## RhPt₂Cu₅ (I4/mmm, #139)
GAM results
N(E) within ~0.4 eV of E_F: 0.830 states/eV per atom

## anti-B-sesquioxide-type magnesium nitride, neutral vacancy on the Mg sublattice (V_Mg) (site 4 of 5), Mg-rich limit, 45-atom supercell
r2SCAN results
E_f: 4.84 eV

## Cs₅HBr₄ (Fmmm, #69), Cl on the Br site (Cl_Br) (site 2 of 2), 1 out of 12
r2SCAN results
unit-cell edge length a: 7.247 angstrom
unit-cell edge length b: 7.226 angstrom
c-axis length: 35.66 angstrom
per-atom volume change ΔV/V_0: -0.473 %

## Ti₂Pd₃In (P3̄m1, #164), Zn on the Pd site (Zn_Pd) (next to 1 In, 6 Pd and 7 Ti), 1 out of 18
PBEsol results
N(E) within ~0.4 eV of E_F: 0.877 states/eV per atom

## MgHg₂S₃(010) surface (Imm2, #44), film thickness 18.4 Å
HISS results
calculated E_g^dir: 2.216 eV

## ScHf₂Zn₉ (C2/m, #12), Cd on the Zn site (Cd_Zn) (site 2 of 3), 1 out of 27
optB88-vdW results
N(E) within ~0.4 eV of E_F: 0.641 states/eV per atom

## Fe₃SnGe(101̄1) surface (R3̄m, #166), film thickness 12.7 Å
r2SCAN results
remark: doubtful
WF: 4.61 eV

## ZrNb₂P (Cmcm, #63), neutral Zr on the Nb site (Zr_Nb), supercell size: 24 atoms, reference: pure elements
optB88-vdW results
remark: doubtful: it includes the strain energy of another functional's geometry
E_f: 0.06 eV

## ordered RhAl₀.₁₂₅Ga₀.₈₇₅ (R3, #146)
TM results
remark: doubtful: it includes the strain energy of another functional's geometry
formation energy per atom: -0.71 eV per atom

## In4GaAs5 (I-4m2), (100) surface, 6.4 Å film
HSE06 results
EA: 4.37 eV

## CsCuCdSe₂ (Cmme, #67), I on the Se site (I_Se), 1 out of 12
PBEsol+D3 results
remark: doubtful: the moment doesn't fit the electron count, so bands are partly filled on this k-mesh
calculated widest gap in the density of states around E_F: 0.604 eV
calculated HOMO-LUMO gap: 0.000 eV

## Fr₂AlSb₂ (C2/c, #15)
mBEEF results
remark: doubtful: the average over energy may be far from the value at the Fermi level itself, and can even change the other way
N(E) within ~0.4 eV of E_F: 0.784 states/eV per atom

## iron trialuminide (P4₂/mnm, #136)
HSE06 results
calculated E_g^dir: 1.344 eV

## LaAu₄ZnAl₂ (R3̄m, #166), neutral vacancy on the Al sublattice (V_Al), supercell size: 32 atoms
r2SCAN results
N(E) within ~0.4 eV of E_F: 0.370 states/eV per atom

## pentaniobium trisilicide (Fmmm, #69), Ir on the Nb site (Ir_Nb) (site 1 of 3), 1 out of 20
r²SCAN+SOC results
N(E) within ~0.4 eV of E_F: 0.436 states/eV per atom

## ordered Mg₀.₅Hg₀.₅SiAs₂ (I4̄, #82)
PBEsol+D3(BJ) results
calculated widest gap in the density of states around E_F: 0.747 eV
calculated HOMO-LUMO gap: 0.747 eV

## In₂SnSe(110) surface (I4̄2d, #122), film thickness 6.7 Å
HSE06 results
EA: 4.02 eV

## FePt₂(001) surface (I4/mmm, #139), film thickness 17.0 Å
LDA results
magnetic moment: 1.21 μB/atom

## Cs2RbFeF6 (Fm-3m), Co substituting for Fe, 1 in 4
HSE06 results
remark: doubtful: the run may have ended in a false, metastable or unconverged electronic or spin state
calculated widest gap in the density of states around E_F: 4.894 eV
calculated HOMO-LUMO gap: 4.894 eV
total spin moment m_s of the cell: 15 μ_B

## Ta2TiPt2Se10 (P1), neutral Se interstitial, 30-atom cell, from the pure elements
r²SCAN+D3(BJ) results
E_f: 1.84 eV

## Fe₂Ir₅Ni₂(110) surface (C2/m, #12), film thickness 10.6 Å
LDA results
remark: not the ground state
magnetic moment: 0.63 μB/atom

## ordered Zr₀.₂₅Ti₀.₇₅Pd₃ (P4/mmm, #123), neutral vacancy on the Ti sublattice (V_Ti) (site 1 of 2), supercell size: 32 atoms
v2-sregTM results
N(E) within ~0.4 eV of E_F: 0.434 states/eV per atom

## Ba₂MnB₂O₆(010) surface (C2/m, #12), film thickness 8.0 Å
HISS results
remark: not the ground state; doubtful: it includes the strain energy of another functional's geometry
γ_surf: 0.93 J/m2

## Mg₂Ru₂Sn, (100)-oriented film, approximately 10 Å thick, indexed in the ordered unit cell, with Cd on the outermost Mg sites
r2SCAN results
spin polarization near the Fermi level: -5.80 %
maximum local spin moment: 0.856 μ_B

## Ca2Mg2SiGe (Imma)
HSE06 results
formation energy per atom: -0.51 eV per atom

## Mg₂PdO₄ (Cmmm, #65), Pt on the Pd site (Pt_Pd), 1 out of 4
r2SCAN results
substitution energy: -0.28 eV

## Nb₆NiCu (I4/mmm, #139)
SG4 results
N(E) within ~0.4 eV of E_F: 1.006 states/eV per atom

## Ga3Al2P5 (Imm2), (100) surface, 7.7 Å film
HSE06 results
average distance from each atom to its closest neighbor: 2.334 angstrom
z_max − z_min of the slab's atomic positions: 6.205 angstrom
min. internuclear distance: 2.320 angstrom

## Cd₆S₅Se (P1, #1), Cl on the S site (Cl_S) (site 2 of 3), 1 out of 15
r²SCAN+rVV10 results
remark: doubtful
substitution energy: 0.70 eV

## Ca5ZnIn4 (P4/mmm)
PET-OMat-S (machine-learned potential) results
remark: doubtful: it relaxed to a cell whose proportions differ from the given one's by over 8%
elastic modulus C44: 34.59 GPa
polycrystalline Poisson's ratio ν (Hill average): 0.268
v_L (polycrystal): 3.614 km s⁻¹
S-wave velocity of the polycrystalline material: 2.035 km s⁻¹
θ_D from the mean sound velocity: 222.1 K

## TlPbBr₃(100) surface (Cmcm, #63), film thickness 8.7 Å
HSE06 results
calculated E_g^dir: 3.683 eV

## Ti₂FeRh₅B₂ (P4/mbm, #127), neutral vacancy on the Ti sublattice (V_Ti), supercell size: 40 atoms
PBEsol results
N(E) within ~0.4 eV of E_F: 0.662 states/eV per atom
maximum local spin moment: 3.127 μ_B